Computed values

Cu2O(100) surface bearing 5.6 bridging OH groups per nm², representing the native oxide of copper, TiCl4 adsorbed, A = 1.43 nm² per cell by transition-state theory on optB88-vdW//r²SCAN+rVV10 (remark: not checked against measurements; includes a rearrangement of the surface) => Arrhenius parameter Ea of molecular desorption at 250 °C 1.00 eV, base-10 logarithm of the rate constant for desorption of the intact molecule in s⁻¹ at 150 °C 4.6, base-10 logarithm of the rate constant for desorption of the intact molecule in s⁻¹ at 250 °C 6.9, base-10 logarithm of the rate constant for desorption of the intact molecule in s⁻¹ at 350 °C 8.5, base-10 logarithm of the rate constant for desorption of the intact molecule in s⁻¹ at 450 °C 9.5
N on O's site in a stack of monoclinic HfO2(010) between TiN(001) electrodes with 3.7 more O per nm², 2.1 Å from the electrode's outer plane at interface 1, at a site bonded to 2 Hf + 1 Ti, 9.4×10¹³ per cm² by DFT (PBEsol) (remark: one site in one model; not checked against measurements) => formation energy at the metal gate Fermi level, chemical potentials from N2 and O2 molecules 3.36 eV
rocksalt-structured Al0.75Sc0.25N with substitutional Ti (18.8% of cation sites) and charge-compensating cation vacancies (6.25% of cation sites), no applied stress, one SQS realization with cell contents Al24Sc12Ti9N48 by r²SCAN+rVV10 => effective coordination of Al atoms 5.8, mean bond length of aluminum atoms 2.056 Å, effective coordination of Sc atoms 5.9, mean bond length of scandium atoms 2.163 Å, effective coordination of Ti atoms 5.3, mean bond length of titanium atoms 2.041 Å
Sn2La (Cmmm), after r2SCAN structural relaxation, unit cell with a < c < b by hybrid DFT (HSE06) => product of bulk resistivity and electron mean free path for current along a, with constant mean free path 15.8 ×10⁻¹⁶ Ω m², resistivity–mean free path product for transport along b, constant-λ approximation 28.4 ×10⁻¹⁶ Ω m², (ρ₀λ)_c, constant mean free path 20.0 ×10⁻¹⁶ Ω m², resistivity times electron mean free path (same λ for all states, from the directional mean of the conductivity) 20.2 ×10⁻¹⁶ Ω m²